Simulation summary

r2SCAN+rVV10 predicts that one CO2 molecule in organosilicate glass (SiCOH) with CH2 as a quarter of its bridges (modelled as Si32C16O48H32) (at one cell's bottleneck, in a ring of 8 Si, 2 C and 6 O atoms, centred 2.06 Å from the nearest atom of the undisturbed glass, closest contact C to H 2.25 Å, at the transition state) (remark: the glass is a bond-switching model) has a 7th highest harmonic frequency of the guest (host atoms fixed) of 150 cm^-1 and a 8th highest harmonic frequency of the guest (host atoms fixed) of 110 cm^-1.